Compound & Symmetry & Theory & Electron mean free path λ (300 K) [nm] \\
\hline
CaF & #129 & phonons alone in PBEsol, at 300 K & 33.1 \\